DFT results

We ran ωB97X-D3(BJ) on gaseous Rh(acac)3⁺ (doublet, cation of: tris(acetylacetonato)rhodium) and found that its shortest central atom–ligand distance d(Rh–O) is 1.952 Å, its longest Rh–O distance from the central atom to a ligand is 2.034 Å, its θ_min(O–Rh–O) is 85 deg and its θ_max(O–Rh–O) is 178 deg.